Computed values

When cubic Mg31CuO32 in Pm-3m is calculated with r²SCAN, the modulus of rigidity is 110 GPa, the Young modulus is 269 GPa, the Poisson's coefficient ν is 0.23, the density ρ is 3.71 g/cm3, the bulk modulus is 163 GPa and the universal elastic anisotropy (AU) is 0.85.
We ran r²SCAN on Ag8AlSn2 in P-1 and found that its modulus of rigidity is 21.1 GPa, its Young modulus is 58.8 GPa, its Poisson's coefficient ν is 0.39, its density ρ is 9.31 g/cm3, its bulk modulus is 89.8 GPa and its universal elastic anisotropy (AU) is 1.5.
When rhombohedral TiNaSe2 in R-3m is calculated with r²SCAN, the modulus of rigidity is 33.8 GPa, the Young modulus is 83.2 GPa, the Poisson's coefficient ν is 0.23, the density ρ is 4.48 g/cm3, the bulk modulus is 51.5 GPa and the universal elastic anisotropy (AU) is 0.49.
When monoclinic ZrPdBaTe3 in P2_1/m is calculated with r2SCAN+rVV10, the modulus of rigidity is 23.1 GPa, the Young modulus is 59.8 GPa, the Poisson's coefficient ν is 0.30, the density ρ is 6.79 g/cm3, the bulk modulus is 48.5 GPa and the universal elastic anisotropy (AU) is 0.87.
When orthorhombic CoYO3 is calculated with r2SCAN+U, the modulus of rigidity is 111 GPa, the Young modulus is 285 GPa, the Poisson's coefficient ν is 0.28, the density ρ is 6.35 g/cm3, the bulk modulus is 219 GPa and the universal elastic anisotropy (AU) is 0.33.
We ran r²SCAN on cubic CuIrRhGe in F-43m and found that its modulus of rigidity is 81.3 GPa, its Young modulus is 220 GPa, its Poisson's coefficient ν is 0.35, its density ρ is 13.6 g/cm3, its bulk modulus is 245 GPa and its universal elastic anisotropy (AU) is 0.19.
We ran r²SCAN on orthorhombic Zn2Pd3Mg3 in Immm and found that its modulus of rigidity is 43.6 GPa, its Young modulus is 115 GPa, its Poisson's coefficient ν is 0.31, its density ρ is 7.07 g/cm3, its bulk modulus is 102 GPa and its universal elastic anisotropy (AU) is 2.0.
We ran r2SCAN+rVV10 on orthorhombic Bi2ZnCa2 in Cmc2_1 and found that its modulus of rigidity is 22.0 GPa, its Young modulus is 55.0 GPa, its Poisson's coefficient ν is 0.25, its density ρ is 6.42 g/cm3, its bulk modulus is 32.5 GPa and its universal elastic anisotropy (AU) is 1.4.
We ran r²SCAN on RbLiHfS3 in Cmcm and found that its modulus of rigidity is 28.0 GPa, its Young modulus is 67.7 GPa, its Poisson's coefficient ν is 0.21, its density ρ is 4.45 g/cm3, its bulk modulus is 35.2 GPa and its universal elastic anisotropy (AU) is 1.4.
When trigonal Zn6MnHf2 in P-3m1 is calculated with r²SCAN, the modulus of rigidity is 44.8 GPa, the Young modulus is 118 GPa, the Poisson's coefficient ν is 0.32, the density ρ is 9.46 g/cm3, the bulk modulus is 111 GPa and the universal elastic anisotropy (AU) is 1.0.
When tetragonal Pt3CrSr2As4 in P-4m2 is calculated with r²SCAN, the modulus of rigidity is 39.4 GPa, the Young modulus is 105 GPa, the Poisson's coefficient ν is 0.33, the density ρ is 9.21 g/cm3, the bulk modulus is 100 GPa and the universal elastic anisotropy (AU) is 0.10.
In experiments on MnIn2SeS3 (spinel, Fd-3m), the density is 4.79 g/cm³ (X-ray density). When MnIn2SeS3 in P1 is calculated with r2SCAN+rVV10, the modulus of rigidity is 16.7 GPa, the Young modulus is 43.3 GPa, the Poisson's coefficient ν is 0.30, the density ρ is 4.31 g/cm3, the bulk modulus is 35.2 GPa and the universal elastic anisotropy (AU) is 1.6.
When cubic BiAgCs2F6 in Fm-3m is calculated with r²SCAN, the modulus of rigidity is 12.5 GPa, the Young modulus is 34.2 GPa, the Poisson's coefficient ν is 0.37, the density ρ is 5.65 g/cm3, the bulk modulus is 43.4 GPa and the universal elastic anisotropy (AU) is 0.42.
When tetragonal Sn3Lu5O in I4/mcm is calculated with r²SCAN, the modulus of rigidity is 50.6 GPa, the Young modulus is 124 GPa, the Poisson's coefficient ν is 0.23, the density ρ is 9.67 g/cm3, the bulk modulus is 75.1 GPa and the universal elastic anisotropy (AU) is 0.24.
We ran r²SCAN on tetragonal Ga2AuZr in P4/mmm and found that its modulus of rigidity is 53.4 GPa, its Young modulus is 140 GPa, its Poisson's coefficient ν is 0.31, its density ρ is 10.2 g/cm3, its bulk modulus is 126 GPa and its universal elastic anisotropy (AU) is 0.30.
When orthorhombic In2CuCa in Cmcm is calculated with r²SCAN, the modulus of rigidity is 36.4 GPa, the Young modulus is 90.2 GPa, the Poisson's coefficient ν is 0.24, the density ρ is 6.26 g/cm3, the bulk modulus is 56.9 GPa and the universal elastic anisotropy (AU) is 0.36.
When orthorhombic Fe2ScCP in Cmcm is calculated with r²SCAN, the modulus of rigidity is 88.2 GPa, the Young modulus is 220 GPa, the Poisson's coefficient ν is 0.25, the density ρ is 5.49 g/cm3, the bulk modulus is 146 GPa and the universal elastic anisotropy (AU) is 0.22.
We ran r²SCAN on tetragonal NbYGe in P4/nmm and found that its modulus of rigidity is 56.1 GPa, its Young modulus is 143 GPa, its Poisson's coefficient ν is 0.28, its density ρ is 6.63 g/cm3, its bulk modulus is 106 GPa and its universal elastic anisotropy (AU) is 2.2.
When Hf3ZrNb8 in R3m is calculated with r²SCAN, the modulus of rigidity is 26.0 GPa, the Young modulus is 73.6 GPa, the Poisson's coefficient ν is 0.42, the density ρ is 9.53 g/cm3, the bulk modulus is 147 GPa and the universal elastic anisotropy (AU) is 0.01.
We ran r²SCAN on cubic Pt7Rh in Fm-3m and found that its modulus of rigidity is 77.6 GPa, its Young modulus is 211 GPa, its Poisson's coefficient ν is 0.36, its density ρ is 20.1 g/cm3, its bulk modulus is 256 GPa and its universal elastic anisotropy (AU) is 0.40.
We ran r²SCAN on trigonal Al2ScSi2 in P-3m1 and found that its modulus of rigidity is 46.9 GPa, its Young modulus is 119 GPa, its Poisson's coefficient ν is 0.27, its density ρ is 2.79 g/cm3, its bulk modulus is 86.7 GPa and its universal elastic anisotropy (AU) is 0.44.
We ran r²SCAN on tetragonal Pt5RhY8 in I-4 and found that its modulus of rigidity is 18.0 GPa, its Young modulus is 50.5 GPa, its Poisson's coefficient ν is 0.40, its density ρ is 9.05 g/cm3, its bulk modulus is 87.7 GPa and its universal elastic anisotropy (AU) is 3.0.
When tetragonal Ir3RuSc4 in I4/mmm is calculated with r²SCAN, the modulus of rigidity is 86.0 GPa, the Young modulus is 222 GPa, the Poisson's coefficient ν is 0.29, the density ρ is 10.8 g/cm3, the bulk modulus is 174 GPa and the universal elastic anisotropy (AU) is 0.01.
We ran r²SCAN on tetragonal Al5Mn2Sc in I4/mmm and found that its modulus of rigidity is 82.9 GPa, its Young modulus is 188 GPa, its Poisson's coefficient ν is 0.13, its density ρ is 3.89 g/cm3, its bulk modulus is 85.3 GPa and its universal elastic anisotropy (AU) is 0.09.
When tetragonal C12H12Ag2N8Zn in P-42_1c is calculated with r2SCAN+rVV10, the modulus of rigidity is 10.6 GPa, the Young modulus is 27.6 GPa, the Poisson's coefficient ν is 0.30, the density ρ is 2.40 g/cm3, the bulk modulus is 22.1 GPa and the universal elastic anisotropy (AU) is 0.56.
We ran r²SCAN on tetragonal FeMnSrAs2 in I-4m2 and found that its modulus of rigidity is 27.3 GPa, its Young modulus is 70.5 GPa, its Poisson's coefficient ν is 0.29, its density ρ is 5.56 g/cm3, its bulk modulus is 56.2 GPa and its universal elastic anisotropy (AU) is 0.54.
When SnP2Se3S3 in R3 is calculated with r2SCAN+rVV10, the modulus of rigidity is 16.0 GPa, the Young modulus is 38.9 GPa, the Poisson's coefficient ν is 0.22, the density ρ is 3.87 g/cm3, the bulk modulus is 20.0 GPa and the universal elastic anisotropy (AU) is 3.8.
We ran r2SCAN+rVV10 on hexagonal Bi2CoTm6 in P-62m and found that its modulus of rigidity is 35.8 GPa, its Young modulus is 91.1 GPa, its Poisson's coefficient ν is 0.27, its density ρ is 10.6 g/cm3, its bulk modulus is 66.4 GPa and its universal elastic anisotropy (AU) is 0.46.
When AgNi2RuO6 in R3 is calculated with r2SCAN+U, the modulus of rigidity is 68.2 GPa, the Young modulus is 181 GPa, the Poisson's coefficient ν is 0.32, the density ρ is 6.58 g/cm3, the bulk modulus is 170 GPa and the universal elastic anisotropy (AU) is 0.05.
We ran r²SCAN on trigonal Ga2Zn2MgSr in P-3m1 and found that its modulus of rigidity is 35.6 GPa, its Young modulus is 88.0 GPa, its Poisson's coefficient ν is 0.23, its density ρ is 5.13 g/cm3, its bulk modulus is 53.7 GPa and its universal elastic anisotropy (AU) is 0.78.
We ran r²SCAN on monoclinic Ti8C3N2 in C2/m and found that its modulus of rigidity is 117 GPa, its Young modulus is 288 GPa, its Poisson's coefficient ν is 0.23, its density ρ is 4.74 g/cm3, its bulk modulus is 181 GPa and its universal elastic anisotropy (AU) is 0.42.
When orthorhombic Rh2SiBi in Pmc2_1 is calculated with r²SCAN, the modulus of rigidity is 62.3 GPa, the Young modulus is 163 GPa, the Poisson's coefficient ν is 0.31, the density ρ is 10.4 g/cm3, the bulk modulus is 142 GPa and the universal elastic anisotropy (AU) is 0.38.